Simulation summary

| formula | system | method | remark | E_seg,min (from a bulk W substitutional site, negative if bound) [eV] |
|---|---|---|---|---|
| Sn at the Σ5 (310)/[001] symmetric tilt GB in body-centred cubic W | solute concentration at the boundary of 1 atom/0.79 nm² | r²SCAN | this method missed its lab check | -1.03 |